Relaxed structures from a DFT study of these cases, among others:
- the reaction OH(surface) + HCl(g) → Cl(surface) + H2O(g) on hydroxylated rutile SnO2(110), with 4.7 terminal OH and 4.7 bridging OH per nm², after replacing 0.8 OH per nm² by Cl
- the reaction OH(surface) + 1/2 Cl2(g) → Cl(surface) + 1/2 O2(g) + 1/2 H2(g) on hydroxylated rutile SnO2(110), with 4.7 terminal OH and 4.7 bridging OH per nm², after replacing 0.8 OH per nm² by Cl
- the reaction OH(surface) + HCl(g) → Cl(surface) + H2O(g) on hydroxylated rutile SnO2(110), with 4.7 terminal OH and 4.7 bridging OH per nm², after replacing 2.3 OH per nm² by Cl
- the reaction OH(surface) + 1/2 Cl2(g) → Cl(surface) + 1/2 O2(g) + 1/2 H2(g) on hydroxylated rutile SnO2(110), with 4.7 terminal OH and 4.7 bridging OH per nm², after replacing 2.3 OH per nm² by Cl
- the reaction OH(surface) + HCl(g) → Cl(surface) + H2O(g) on hydroxylated rutile SnO2(110), with 4.7 terminal OH and 4.7 bridging OH per nm², after replacing 4.7 OH per nm² by Cl
- the reaction OH(surface) + 1/2 Cl2(g) → Cl(surface) + 1/2 O2(g) + 1/2 H2(g) on hydroxylated rutile SnO2(110), with 4.7 terminal OH and 4.7 bridging OH per nm², after replacing 4.7 OH per nm² by Cl
- the removal of one surface atom as SnCl4(g) on hydroxylated rutile SnO2(110), with 4.7 terminal OH and 4.7 bridging OH per nm², after replacing 4.7 OH per nm² by Cl
- the reaction OH(surface) + HCl(g) → Cl(surface) + H2O(g) on hydroxylated rutile SnO2(110), with 4.7 terminal OH and 4.7 bridging OH per nm², after replacing 7.0 OH per nm² by Cl

They can include metastable forms and reference structures, such as a clean host or a free molecule. Learned potentials proposed many of the starting structures, and made any amorphous part.

The surface at one coverage (ClH23O107Sn48), relaxed in r2SCAN+rVV10 with the first 90 atoms held:
179
Lattice="11.7086 0 0 4.0184 10.9974 0 0 0 34" pbc="T T F"
H 0.828 0.143 2.004
H 3.453 1.976 2.006
H 6.062 3.806 2
H 8.692 5.643 2.003
H 11.317 7.475 2.007
H 13.927 9.304 2.001
O 2.922 1.295 2.444
O 5.537 3.125 2.444
O 8.164 4.962 2.444
O 10.786 6.794 2.445
O 13.402 8.622 2.445
O 4.319 10.459 2.444
H 6.565 1.755 2.693
H 9.187 3.588 2.692
H 11.807 5.422 2.694
H 2.718 7.256 2.695
H 5.341 9.089 2.694
H 7.963 10.921 2.693
O 7.095 1.01 3.107
O 9.716 2.843 3.107
O 12.337 4.676 3.109
O 3.249 6.51 3.108
O 5.871 8.343 3.108
O 8.492 10.176 3.108
O 9.669 0.12 4.24
O 12.29 1.953 4.241
O 3.202 3.786 4.242
O 5.824 5.619 4.24
O 8.445 7.452 4.241
O 11.066 9.284 4.242
Sn 2.659 1.777 4.392
Sn 5.279 3.61 4.392
Sn 7.901 5.443 4.391
Sn 10.522 7.275 4.392
Sn 13.143 9.109 4.392
Sn 4.056 10.942 4.392
Sn 8.5 1.793 4.464
Sn 11.122 3.626 4.466
Sn 2.034 5.459 4.466
Sn 4.655 7.292 4.465
Sn 7.277 9.125 4.465
Sn 9.898 10.958 4.466
O 4.719 1.633 4.638
O 7.339 3.466 4.635
O 9.961 5.299 4.638
O 12.582 7.132 4.639
O 3.494 8.965 4.635
O 6.116 10.798 4.637
O 7.262 0.776 5.745
O 9.883 2.609 5.745
O 12.504 4.442 5.746
O 3.417 6.274 5.745
O 6.038 8.107 5.745
O 8.659 9.94 5.746
O 11.658 0.071 6.449
O 2.571 1.904 6.449
O 5.192 3.738 6.449
O 7.813 5.571 6.449
O 10.434 7.403 6.45
O 13.055 9.236 6.45
Sn 1.314 0.911 7.747
O 5.114 1.058 7.712
Sn 3.936 2.744 7.747
O 7.735 2.891 7.712
Sn 6.556 4.577 7.747
O 10.356 4.724 7.713
Sn 9.178 6.41 7.747
O 12.977 6.557 7.713
Sn 11.799 8.243 7.747
O 3.89 8.39 7.713
Sn 14.42 10.076 7.748
O 6.511 10.223 7.714
Sn 7.173 0.905 7.802
Sn 9.794 2.737 7.802
Sn 12.415 4.57 7.802
Sn 3.328 6.403 7.802
Sn 5.949 8.236 7.802
Sn 8.57 10.069 7.803
O 9.226 0.759 7.857
O 11.847 2.592 7.857
O 2.76 4.425 7.857
O 5.381 6.258 7.858
O 8.002 8.091 7.858
O 10.623 9.924 7.857
O 2.657 1.782 9.054
O 5.278 3.615 9.054
O 7.899 5.448 9.054
O 10.52 7.281 9.055
O 13.141 9.114 9.055
O 4.054 10.947 9.054
O 12.365 4.639 9.849
O 3.279 6.472 9.847
O 5.9 8.305 9.846
O 8.524 10.139 9.847
O 7.126 0.974 9.851
O 9.743 2.807 9.851
O 9.643 0.164 11.047
O 12.262 1.997 11.046
O 3.176 3.831 11.05
O 5.799 5.662 11.049
O 8.418 7.492 11.049
Sn 11.696 0.018 11.101
Sn 2.607 1.851 11.099
Sn 5.23 3.684 11.099
Sn 7.851 5.515 11.104
Sn 10.471 7.351 11.099
Sn 7.243 9.176 11.15
Sn 13.094 9.183 11.1
O 11.04 9.331 11.052
Sn 5.847 0.016 11.161
O 4.666 1.698 11.179
Sn 8.468 1.844 11.16
O 7.29 3.53 11.191
Sn 11.086 3.676 11.156
O 9.909 5.362 11.192
Sn 13.707 5.511 11.155
O 12.53 7.196 11.18
Sn 4.622 7.343 11.153
O 3.444 9.029 11.184
O 6.064 10.861 11.185
O 3.365 6.349 12.448
O 5.989 8.18 12.449
O 8.609 10.008 12.444
O 7.206 0.871 12.464
O 9.826 2.692 12.464
O 12.442 4.523 12.453
O 11.606 0.145 13.156
O 2.52 1.977 13.152
O 5.159 3.797 13.155
O 7.769 5.626 13.17
O 10.39 7.463 13.156
O 13.009 9.306 13.153
O 5.053 1.113 14.224
O 12.926 6.62 14.243
O 10.295 4.773 14.319
O 3.843 8.451 14.258
O 6.462 10.279 14.256
Sn 1.288 0.953 14.432
Sn 3.905 2.788 14.434
O 7.715 2.966 14.353
Sn 6.515 4.623 14.448
Sn 9.147 6.463 14.437
Sn 11.77 8.292 14.434
Sn 14.389 10.12 14.438
Sn 7.116 0.976 14.53
Sn 9.762 2.786 14.526
Sn 12.373 4.645 14.51
Sn 3.275 6.476 14.505
Sn 5.901 8.304 14.507
Sn 8.52 10.14 14.497
O 9.194 0.791 14.639
O 11.836 2.634 14.638
O 2.741 4.465 14.639
O 7.98 8.134 14.648
O 10.596 9.959 14.644
O 5.349 6.298 14.651
O 2.687 1.741 15.79
O 5.309 3.561 15.792
O 7.869 5.497 15.809
O 10.554 7.239 15.794
O 13.175 9.069 15.79
O 4.087 10.909 15.789
H 3.216 0.998 16.209
H 5.831 2.791 16.201
H 11.095 6.503 16.209
H 13.706 8.321 16.205
H 4.614 10.166 16.211
H 8.327 4.841 16.377
O 8.268 10.63 16.446
O 6.722 1.414 16.452
O 12.185 5.171 16.453
O 3.005 6.955 16.45
O 5.647 8.791 16.454
H 6.129 0.74 16.819
Cl 9.632 3.103 16.931
H 2.452 6.281 16.874
H 5.132 8.109 16.908
H 7.762 9.944 16.905
H 11.716 4.486 16.951

The surface at one coverage (Cl3H21O105Sn48), relaxed in r2SCAN+rVV10 with the first 90 atoms held:
177
Lattice="11.7086 0 0 4.0184 10.9974 0 0 0 34" pbc="T T F"
H 0.828 0.143 2.004
H 3.453 1.976 2.006
H 6.062 3.806 2
H 8.692 5.643 2.003
H 11.317 7.475 2.007
H 13.927 9.304 2.001
O 2.922 1.295 2.444
O 5.537 3.125 2.444
O 8.164 4.962 2.444
O 10.786 6.794 2.445
O 13.402 8.622 2.445
O 4.319 10.459 2.444
H 6.565 1.755 2.693
H 9.187 3.588 2.692
H 11.807 5.422 2.694
H 2.718 7.256 2.695
H 5.341 9.089 2.694
H 7.963 10.921 2.693
O 7.095 1.01 3.107
O 9.716 2.843 3.107
O 12.337 4.676 3.109
O 3.249 6.51 3.108
O 5.871 8.343 3.108
O 8.492 10.176 3.108
O 9.669 0.12 4.24
O 12.29 1.953 4.241
O 3.202 3.786 4.242
O 5.824 5.619 4.24
O 8.445 7.452 4.241
O 11.066 9.284 4.242
Sn 2.659 1.777 4.392
Sn 5.279 3.61 4.392
Sn 7.901 5.443 4.391
Sn 10.522 7.275 4.392
Sn 13.143 9.109 4.392
Sn 4.056 10.942 4.392
Sn 8.5 1.793 4.464
Sn 11.122 3.626 4.466
Sn 2.034 5.459 4.466
Sn 4.655 7.292 4.465
Sn 7.277 9.125 4.465
Sn 9.898 10.958 4.466
O 4.719 1.633 4.638
O 7.339 3.466 4.635
O 9.961 5.299 4.638
O 12.582 7.132 4.639
O 3.494 8.965 4.635
O 6.116 10.798 4.637
O 7.262 0.776 5.745
O 9.883 2.609 5.745
O 12.504 4.442 5.746
O 3.417 6.274 5.745
O 6.038 8.107 5.745
O 8.659 9.94 5.746
O 11.658 0.071 6.449
O 2.571 1.904 6.449
O 5.192 3.738 6.449
O 7.813 5.571 6.449
O 10.434 7.403 6.45
O 13.055 9.236 6.45
Sn 1.314 0.911 7.747
O 5.114 1.058 7.712
Sn 3.936 2.744 7.747
O 7.735 2.891 7.712
Sn 6.556 4.577 7.747
O 10.356 4.724 7.713
Sn 9.178 6.41 7.747
O 12.977 6.557 7.713
Sn 11.799 8.243 7.747
O 3.89 8.39 7.713
Sn 14.42 10.076 7.748
O 6.511 10.223 7.714
Sn 7.173 0.905 7.802
Sn 9.794 2.737 7.802
Sn 12.415 4.57 7.802
Sn 3.328 6.403 7.802
Sn 5.949 8.236 7.802
Sn 8.57 10.069 7.803
O 9.226 0.759 7.857
O 11.847 2.592 7.857
O 2.76 4.425 7.857
O 5.381 6.258 7.858
O 8.002 8.091 7.858
O 10.623 9.924 7.857
O 2.657 1.782 9.054
O 5.278 3.615 9.054
O 7.899 5.448 9.054
O 10.52 7.281 9.055
O 13.141 9.114 9.055
O 4.054 10.947 9.054
O 7.125 0.966 9.849
O 9.748 2.802 9.845
O 12.371 4.638 9.847
O 3.283 6.468 9.851
O 5.904 8.303 9.851
O 8.524 10.135 9.853
Sn 11.697 0.016 11.101
O 9.643 0.162 11.06
Sn 2.612 1.847 11.102
O 12.269 1.994 11.055
Sn 5.231 3.681 11.098
Sn 11.092 3.677 11.149
O 3.176 3.828 11.055
Sn 7.851 5.516 11.097
O 5.795 5.664 11.056
Sn 10.474 7.346 11.103
O 8.422 7.495 11.053
Sn 13.094 9.179 11.097
O 11.039 9.325 11.059
Sn 5.844 0.008 11.166
O 4.667 1.695 11.18
Sn 8.463 1.845 11.155
O 7.289 3.531 11.168
O 9.911 5.361 11.185
Sn 13.711 5.509 11.159
O 12.53 7.192 11.18
Sn 4.622 7.346 11.16
O 3.445 9.029 11.176
Sn 7.246 9.175 11.16
O 6.065 10.859 11.192
O 9.838 2.688 12.439
O 7.198 0.861 12.453
O 12.45 4.52 12.454
O 3.345 6.376 12.461
O 5.981 8.199 12.459
O 8.588 10.031 12.472
O 5.15 3.787 13.147
O 7.77 5.635 13.149
O 13.033 9.266 13.15
O 11.63 0.115 13.162
O 2.543 1.947 13.166
O 10.398 7.459 13.163
O 7.709 2.967 14.193
O 5.058 1.106 14.312
O 10.334 4.792 14.299
O 12.908 6.595 14.321
O 3.876 8.47 14.284
Sn 1.284 0.954 14.432
Sn 3.915 2.792 14.444
Sn 6.528 4.609 14.427
Sn 9.146 6.444 14.428
Sn 11.772 8.291 14.439
Sn 14.383 10.115 14.434
O 6.47 10.273 14.388
Sn 7.125 0.985 14.518
Sn 9.743 2.799 14.49
Sn 12.382 4.615 14.518
Sn 3.273 6.474 14.522
Sn 5.913 8.278 14.519
Sn 8.545 10.118 14.544
O 9.2 0.788 14.61
O 11.812 2.616 14.604
O 2.742 4.461 14.61
O 5.349 6.277 14.614
O 7.976 8.115 14.602
O 10.62 9.97 14.599
O 2.626 1.821 15.798
O 5.324 3.56 15.784
O 7.927 5.401 15.783
O 10.482 7.326 15.793
O 13.18 9.057 15.787
O 4.024 10.989 15.802
H 5.874 2.802 16.194
H 8.43 4.645 16.207
H 13.707 8.287 16.196
H 3.092 1.173 16.372
O 6.868 1.527 16.434
O 9.311 3.156 16.434
H 10.928 6.691 16.39
O 2.892 6.924 16.438
H 4.475 10.334 16.376
H 7.707 1.885 16.771
H 10.112 3.352 16.942
Cl 12.112 4.821 16.917
H 3.708 7.164 16.902
Cl 5.638 8.475 16.924
Cl 8.417 10.448 16.908

The surface at one coverage (Cl6H18O102Sn48), relaxed in r2SCAN+rVV10 with the first 90 atoms held:
174
Lattice="11.7086 0 0 4.0184 10.9974 0 0 0 34" pbc="T T F"
H 0.828 0.143 2.004
H 3.453 1.976 2.006
H 6.062 3.806 2
H 8.692 5.643 2.003
H 11.317 7.475 2.007
H 13.927 9.304 2.001
O 2.922 1.295 2.444
O 5.537 3.125 2.444
O 8.164 4.962 2.444
O 10.786 6.794 2.445
O 13.402 8.622 2.445
O 4.319 10.459 2.444
H 6.565 1.755 2.693
H 9.187 3.588 2.692
H 11.807 5.422 2.694
H 2.718 7.256 2.695
H 5.341 9.089 2.694
H 7.963 10.921 2.693
O 7.095 1.01 3.107
O 9.716 2.843 3.107
O 12.337 4.676 3.109
O 3.249 6.51 3.108
O 5.871 8.343 3.108
O 8.492 10.176 3.108
O 9.669 0.12 4.24
O 12.29 1.953 4.241
O 3.202 3.786 4.242
O 5.824 5.619 4.24
O 8.445 7.452 4.241
O 11.066 9.284 4.242
Sn 2.659 1.777 4.392
Sn 5.279 3.61 4.392
Sn 7.901 5.443 4.391
Sn 10.522 7.275 4.392
Sn 13.143 9.109 4.392
Sn 4.056 10.942 4.392
Sn 8.5 1.793 4.464
Sn 11.122 3.626 4.466
Sn 2.034 5.459 4.466
Sn 4.655 7.292 4.465
Sn 7.277 9.125 4.465
Sn 9.898 10.958 4.466
O 4.719 1.633 4.638
O 7.339 3.466 4.635
O 9.961 5.299 4.638
O 12.582 7.132 4.639
O 3.494 8.965 4.635
O 6.116 10.798 4.637
O 7.262 0.776 5.745
O 9.883 2.609 5.745
O 12.504 4.442 5.746
O 3.417 6.274 5.745
O 6.038 8.107 5.745
O 8.659 9.94 5.746
O 11.658 0.071 6.449
O 2.571 1.904 6.449
O 5.192 3.738 6.449
O 7.813 5.571 6.449
O 10.434 7.403 6.45
O 13.055 9.236 6.45
Sn 1.314 0.911 7.747
O 5.114 1.058 7.712
Sn 3.936 2.744 7.747
O 7.735 2.891 7.712
Sn 6.556 4.577 7.747
O 10.356 4.724 7.713
Sn 9.178 6.41 7.747
O 12.977 6.557 7.713
Sn 11.799 8.243 7.747
O 3.89 8.39 7.713
Sn 14.42 10.076 7.748
O 6.511 10.223 7.714
Sn 7.173 0.905 7.802
Sn 9.794 2.737 7.802
Sn 12.415 4.57 7.802
Sn 3.328 6.403 7.802
Sn 5.949 8.236 7.802
Sn 8.57 10.069 7.803
O 9.226 0.759 7.857
O 11.847 2.592 7.857
O 2.76 4.425 7.857
O 5.381 6.258 7.858
O 8.002 8.091 7.858
O 10.623 9.924 7.857
O 2.657 1.782 9.054
O 5.278 3.615 9.054
O 7.899 5.448 9.054
O 10.52 7.281 9.055
O 13.141 9.114 9.055
O 4.054 10.947 9.054
O 7.139 0.954 9.852
O 9.76 2.784 9.851
O 12.383 4.618 9.851
O 3.293 6.452 9.852
O 5.915 8.283 9.851
O 8.538 10.117 9.852
Sn 11.705 0.005 11.097
O 9.649 0.154 11.086
Sn 2.617 1.838 11.097
O 12.267 1.991 11.091
Sn 5.241 3.667 11.096
O 3.183 3.82 11.086
O 9.913 5.357 11.148
Sn 7.86 5.504 11.097
O 5.804 5.653 11.086
Sn 10.48 7.336 11.097
O 8.422 7.49 11.091
Sn 13.104 9.166 11.096
O 11.046 9.319 11.086
O 6.068 10.856 11.148
Sn 5.851 0.004 11.165
O 4.673 1.687 11.16
Sn 8.472 1.837 11.165
O 7.296 3.522 11.16
Sn 11.089 3.675 11.162
Sn 13.715 5.503 11.165
O 12.536 7.186 11.16
Sn 4.627 7.335 11.165
O 3.451 9.02 11.16
Sn 7.244 9.174 11.163
O 7.184 0.888 12.465
O 9.796 2.738 12.464
O 12.414 4.569 12.464
O 3.339 6.387 12.465
O 5.951 8.237 12.464
O 8.569 10.067 12.464
O 11.682 0.045 13.154
O 2.587 1.873 13.154
O 5.215 3.704 13.15
O 7.837 5.544 13.154
O 10.451 7.372 13.154
O 13.078 9.204 13.15
Sn 1.295 0.938 14.433
O 5.118 1.114 14.423
Sn 3.924 2.76 14.421
O 7.681 2.906 14.423
Sn 6.545 4.593 14.421
O 10.326 4.768 14.362
Sn 9.159 6.436 14.433
O 12.982 6.613 14.422
Sn 11.787 8.259 14.421
O 3.836 8.405 14.422
Sn 14.408 10.092 14.421
O 6.481 10.266 14.362
O 9.254 0.782 14.454
Sn 7.172 0.906 14.538
O 11.839 2.604 14.544
Sn 9.767 2.777 14.536
O 2.729 4.407 14.454
Sn 12.388 4.61 14.536
O 5.409 6.281 14.454
Sn 3.327 6.405 14.538
O 7.994 8.103 14.544
Sn 5.921 8.276 14.536
O 10.592 9.905 14.454
Sn 8.543 10.108 14.536
O 2.638 1.818 15.791
O 5.225 3.69 15.788
O 7.871 5.478 15.791
O 10.502 7.317 15.792
O 13.088 9.189 15.788
O 4.026 10.976 15.792
H 3.099 1.172 16.371
H 4.773 4.336 16.375
H 8.32 4.822 16.371
H 10.963 6.67 16.371
H 12.637 9.834 16.377
H 4.475 10.32 16.371
Cl 7.365 0.629 16.899
Cl 9.553 3.042 16.895
Cl 12.211 4.903 16.895
Cl 3.521 6.127 16.899
Cl 5.706 8.542 16.895
Cl 8.366 10.4 16.895

The surface at one coverage (Cl9H15O99Sn48), relaxed in r2SCAN+rVV10 with the first 90 atoms held:
171
Lattice="11.7086 0 0 4.0184 10.9974 0 0 0 34" pbc="T T F"
H 0.828 0.143 2.004
H 3.453 1.976 2.006
H 6.062 3.806 2
H 8.692 5.643 2.003
H 11.317 7.475 2.007
H 13.927 9.304 2.001
O 2.922 1.295 2.444
O 5.537 3.125 2.444
O 8.164 4.962 2.444
O 10.786 6.794 2.445
O 13.402 8.622 2.445
O 4.319 10.459 2.444
H 6.565 1.755 2.693
H 9.187 3.588 2.692
H 11.807 5.422 2.694
H 2.718 7.256 2.695
H 5.341 9.089 2.694
H 7.963 10.921 2.693
O 7.095 1.01 3.107
O 9.716 2.843 3.107
O 12.337 4.676 3.109
O 3.249 6.51 3.108
O 5.871 8.343 3.108
O 8.492 10.176 3.108
O 9.669 0.12 4.24
O 12.29 1.953 4.241
O 3.202 3.786 4.242
O 5.824 5.619 4.24
O 8.445 7.452 4.241
O 11.066 9.284 4.242
Sn 2.659 1.777 4.392
Sn 5.279 3.61 4.392
Sn 7.901 5.443 4.391
Sn 10.522 7.275 4.392
Sn 13.143 9.109 4.392
Sn 4.056 10.942 4.392
Sn 8.5 1.793 4.464
Sn 11.122 3.626 4.466
Sn 2.034 5.459 4.466
Sn 4.655 7.292 4.465
Sn 7.277 9.125 4.465
Sn 9.898 10.958 4.466
O 4.719 1.633 4.638
O 7.339 3.466 4.635
O 9.961 5.299 4.638
O 12.582 7.132 4.639
O 3.494 8.965 4.635
O 6.116 10.798 4.637
O 7.262 0.776 5.745
O 9.883 2.609 5.745
O 12.504 4.442 5.746
O 3.417 6.274 5.745
O 6.038 8.107 5.745
O 8.659 9.94 5.746
O 11.658 0.071 6.449
O 2.571 1.904 6.449
O 5.192 3.738 6.449
O 7.813 5.571 6.449
O 10.434 7.403 6.45
O 13.055 9.236 6.45
Sn 1.314 0.911 7.747
O 5.114 1.058 7.712
Sn 3.936 2.744 7.747
O 7.735 2.891 7.712
Sn 6.556 4.577 7.747
O 10.356 4.724 7.713
Sn 9.178 6.41 7.747
O 12.977 6.557 7.713
Sn 11.799 8.243 7.747
O 3.89 8.39 7.713
Sn 14.42 10.076 7.748
O 6.511 10.223 7.714
Sn 7.173 0.905 7.802
Sn 9.794 2.737 7.802
Sn 12.415 4.57 7.802
Sn 3.328 6.403 7.802
Sn 5.949 8.236 7.802
Sn 8.57 10.069 7.803
O 9.226 0.759 7.857
O 11.847 2.592 7.857
O 2.76 4.425 7.857
O 5.381 6.258 7.858
O 8.002 8.091 7.858
O 10.623 9.924 7.857
O 2.657 1.782 9.054
O 5.278 3.615 9.054
O 7.899 5.448 9.054
O 10.52 7.281 9.055
O 13.141 9.114 9.055
O 4.054 10.947 9.054
O 7.142 0.949 9.852
O 9.759 2.788 9.852
O 12.384 4.614 9.852
O 3.293 6.453 9.852
O 5.918 8.28 9.852
O 8.535 10.119 9.852
Sn 11.707 0.002 11.1
O 9.655 0.156 11.095
Sn 2.617 1.838 11.087
O 12.266 1.982 11.095
Sn 5.241 3.668 11.1
O 3.189 3.822 11.095
Sn 7.86 5.504 11.087
O 5.8 5.648 11.095
Sn 10.483 7.333 11.1
O 8.431 7.488 11.095
Sn 13.102 9.17 11.087
O 11.042 9.314 11.095
Sn 5.851 0.007 11.169
O 4.674 1.693 11.16
Sn 8.47 1.838 11.169
O 7.29 3.523 11.16
Sn 11.094 3.672 11.169
O 9.916 5.359 11.16
Sn 13.712 5.503 11.169
O 12.533 7.189 11.161
Sn 4.627 7.338 11.169
O 3.45 9.024 11.16
Sn 7.246 9.169 11.169
O 6.066 10.854 11.16
O 7.185 0.888 12.464
O 9.79 2.743 12.457
O 12.427 4.554 12.464
O 3.324 6.409 12.457
O 5.961 8.219 12.464
O 8.566 10.075 12.457
O 2.587 1.881 13.137
O 7.83 5.547 13.137
O 13.072 9.212 13.137
O 11.689 0.028 13.187
O 5.223 3.694 13.187
O 10.465 7.359 13.187
O 9.245 0.77 14.444
Sn 1.319 0.938 14.412
O 5.103 1.105 14.374
O 11.83 2.578 14.444
Sn 3.908 2.749 14.412
O 7.695 2.917 14.374
O 2.778 4.436 14.444
Sn 6.561 4.604 14.412
O 10.345 4.771 14.374
O 5.364 6.244 14.444
Sn 9.15 6.414 14.412
O 12.938 6.583 14.374
O 8.021 8.102 14.444
Sn 11.804 8.27 14.412
O 3.879 8.436 14.374
O 10.607 9.91 14.444
Sn 14.393 10.08 14.412
O 6.471 10.249 14.374
Sn 9.771 2.77 14.528
Sn 3.305 6.436 14.528
Sn 8.547 10.102 14.528
Sn 7.165 0.916 14.553
Sn 12.407 4.582 14.553
Sn 5.941 8.247 14.553
O 2.637 1.81 15.767
O 7.879 5.476 15.767
O 13.121 9.142 15.767
Cl 11.695 0.018 16.32
H 3.095 1.155 16.346
Cl 5.229 3.684 16.32
H 8.337 4.821 16.346
Cl 10.471 7.35 16.32
H 13.579 8.487 16.346
Cl 7.254 0.788 16.886
Cl 9.545 3.093 16.876
Cl 12.497 4.454 16.886
Cl 3.079 6.759 16.876
Cl 6.03 8.119 16.886
Cl 8.322 10.425 16.876

The surface at one coverage (Cl12H12O96Sn48), relaxed in r2SCAN+rVV10 with the first 90 atoms held:
168
Lattice="11.7086 0 0 4.0184 10.9974 0 0 0 34" pbc="T T F"
H 0.828 0.143 2.004
H 3.453 1.976 2.006
H 6.062 3.806 2
H 8.692 5.643 2.003
H 11.317 7.475 2.007
H 13.927 9.304 2.001
O 2.922 1.295 2.444
O 5.537 3.125 2.444
O 8.164 4.962 2.444
O 10.786 6.794 2.445
O 13.402 8.622 2.445
O 4.319 10.459 2.444
H 6.565 1.755 2.693
H 9.187 3.588 2.692
H 11.807 5.422 2.694
H 2.718 7.256 2.695
H 5.341 9.089 2.694
H 7.963 10.921 2.693
O 7.095 1.01 3.107
O 9.716 2.843 3.107
O 12.337 4.676 3.109
O 3.249 6.51 3.108
O 5.871 8.343 3.108
O 8.492 10.176 3.108
O 9.669 0.12 4.24
O 12.29 1.953 4.241
O 3.202 3.786 4.242
O 5.824 5.619 4.24
O 8.445 7.452 4.241
O 11.066 9.284 4.242
Sn 2.659 1.777 4.392
Sn 5.279 3.61 4.392
Sn 7.901 5.443 4.391
Sn 10.522 7.275 4.392
Sn 13.143 9.109 4.392
Sn 4.056 10.942 4.392
Sn 8.5 1.793 4.464
Sn 11.122 3.626 4.466
Sn 2.034 5.459 4.466
Sn 4.655 7.292 4.465
Sn 7.277 9.125 4.465
Sn 9.898 10.958 4.466
O 4.719 1.633 4.638
O 7.339 3.466 4.635
O 9.961 5.299 4.638
O 12.582 7.132 4.639
O 3.494 8.965 4.635
O 6.116 10.798 4.637
O 7.262 0.776 5.745
O 9.883 2.609 5.745
O 12.504 4.442 5.746
O 3.417 6.274 5.745
O 6.038 8.107 5.745
O 8.659 9.94 5.746
O 11.658 0.071 6.449
O 2.571 1.904 6.449
O 5.192 3.738 6.449
O 7.813 5.571 6.449
O 10.434 7.403 6.45
O 13.055 9.236 6.45
Sn 1.314 0.911 7.747
O 5.114 1.058 7.712
Sn 3.936 2.744 7.747
O 7.735 2.891 7.712
Sn 6.556 4.577 7.747
O 10.356 4.724 7.713
Sn 9.178 6.41 7.747
O 12.977 6.557 7.713
Sn 11.799 8.243 7.747
O 3.89 8.39 7.713
Sn 14.42 10.076 7.748
O 6.511 10.223 7.714
Sn 7.173 0.905 7.802
Sn 9.794 2.737 7.802
Sn 12.415 4.57 7.802
Sn 3.328 6.403 7.802
Sn 5.949 8.236 7.802
Sn 8.57 10.069 7.803
O 9.226 0.759 7.857
O 11.847 2.592 7.857
O 2.76 4.425 7.857
O 5.381 6.258 7.858
O 8.002 8.091 7.858
O 10.623 9.924 7.857
O 2.657 1.782 9.054
O 5.278 3.615 9.054
O 7.899 5.448 9.054
O 10.52 7.281 9.055
O 13.141 9.114 9.055
O 4.054 10.947 9.054
O 7.144 0.946 9.852
O 9.765 2.779 9.852
O 12.386 4.612 9.853
O 3.299 6.445 9.852
O 5.92 8.277 9.853
O 8.541 10.111 9.853
Sn 0 0 11.092
O 9.653 0.148 11.107
Sn 2.621 1.833 11.092
O 12.274 1.981 11.107
Sn 5.242 3.666 11.092
O 3.187 3.814 11.107
Sn 7.863 5.498 11.092
O 5.808 5.647 11.107
Sn 10.485 7.331 11.092
O 8.429 7.48 11.107
Sn 13.106 9.164 11.092
O 11.05 9.313 11.108
Sn 5.851 0.004 11.174
O 4.672 1.691 11.154
Sn 8.472 1.837 11.174
O 7.293 3.524 11.154
Sn 11.093 3.67 11.174
O 9.914 5.357 11.154
Sn 13.715 5.503 11.174
O 12.535 7.19 11.154
Sn 4.627 7.336 11.174
O 3.447 9.023 11.154
Sn 7.248 9.168 11.174
O 6.069 10.855 11.154
O 7.169 0.91 12.46
O 9.79 2.743 12.46
O 12.412 4.575 12.46
O 3.324 6.408 12.46
O 5.945 8.241 12.46
O 8.566 10.074 12.46
O 11.699 0.013 13.169
O 2.612 1.846 13.169
O 5.233 3.679 13.169
O 7.854 5.512 13.169
O 10.475 7.345 13.169
O 13.096 9.178 13.169
O 9.232 0.75 14.387
Sn 1.306 0.922 14.402
O 5.089 1.094 14.377
O 11.853 2.583 14.386
Sn 3.928 2.755 14.402
O 7.71 2.927 14.377
O 2.766 4.416 14.386
Sn 6.549 4.588 14.402
O 10.332 4.759 14.377
O 5.387 6.249 14.386
Sn 9.17 6.421 14.402
O 12.953 6.592 14.377
O 8.008 8.082 14.386
Sn 11.791 8.254 14.403
O 3.865 8.425 14.377
O 10.63 9.915 14.386
Sn 14.412 10.086 14.403
O 6.487 10.258 14.377
Sn 7.161 0.921 14.548
Sn 9.783 2.754 14.548
Sn 12.404 4.587 14.548
Sn 3.316 6.42 14.548
Sn 5.937 8.252 14.548
Sn 8.559 10.085 14.548
Cl 11.705 0.004 16.287
Cl 2.618 1.837 16.287
Cl 5.239 3.67 16.287
Cl 7.86 5.503 16.287
Cl 10.481 7.336 16.287
Cl 13.103 9.169 16.287
Cl 7.159 0.924 16.878
Cl 9.78 2.757 16.878
Cl 12.402 4.59 16.878
Cl 3.314 6.423 16.878
Cl 5.935 8.256 16.878
Cl 8.556 10.089 16.878
